First-principles data

Crystal & Symmetry & System & Functional & Remark & Substitution energy [eV] \\
\hline
monoclinic AlN$_6$Sc$_5$ & No. 12 & substitutional indium impurity at the scandium site (site 1 of 3), 1 out of 10 & PBEsol & - & 4.8 \\
B2 AlSc & - & substitutional zirconium impurity at the scandium site, 1 out of 16 & PET-OMat-S (machine-learned potential) & - & 0.3 \\
rhombohedral ClLi & No. 166 & substitutional lead impurity at the lithium site, +1% biaxial strain in the (111) plane, 1/16 doping & WC & doubtful: it includes the strain energy of another functional's geometry & 5.3 \\
tetragonal MgRuSn$_4$ & No. 140 & substitutional iron impurity at the ruthenium site, 1 out of 4 & PBEsol & - & 1.0 \\
GeSb4Te4 & P-3m1 & Pb substituting for Sb (6-fold site), 1 in 16 & PET-OMAD-S (machine-learned potential) & - & -0.5 \\
KBa4Sb3O & Fmmm & La substituting for Ba, 1 in 16 & LDA & doubtful: it includes the strain energy of another functional's geometry & 0.1 \\
monoclinic ordered In$_{0.4}$Ga$_{0.2}$Al$_{0.4}$Sb & No. 8 & substitutional germanium impurity at the aluminum site (site 1 of 2), 1 out of 6 & r2SCAN & doubtful: it includes the strain energy of another functional's geometry & 1.2 \\
rhombohedral Cu$_3$InO$_2$ & No. 166 & substitutional mercury impurity at the indium site, 1 out of 4 & PBEsol & - & 0.4 \\
trigonal SSe$_3$TaW & No. 156 & substitutional bismuth impurity at the sulfur site, 1 out of 4 & r2SCAN+rVV10 & doubtful: it includes the strain energy of another functional's geometry & 2.9 \\
SnSi11 & P3m1 & Sb substituting for Si (site 7 of 11), 1 in 44 & PBEsol & doubtful: it includes the strain energy of another functional's geometry & 0.9 \\
Mg3Ni3As4 & R3m & Li substituting for Mg, 1 in 9 & PET-OMAD-S (machine-learned potential) & - & -0.2 \\
orthorhombic ordered Sn$_{0.125}$Ge$_{0.875}$ & No. 38 & substitutional thallium impurity at the tin site, 1 out of 4 & PBE & - & 1.0 \\